First-principles data

Within LDA, Al$_2$In$_2$S$_3$Se (Cm) (remark: doubtful: it includes the strain energy of another functional's geometry) is found to have an excess enthalpy over a mechanical mixture of C2/m InAlS$_2$ and C2/m InAlSe$_2$ of 8.946 meV/atom.

AlInSSe (Cm) was studied in LDA (remark: doubtful: it includes the strain energy of another functional's geometry), where its excess enthalpy over a mechanical mixture of C2/m InAlS$_2$ and C2/m InAlSe$_2$ equals 5.946 meV/atom.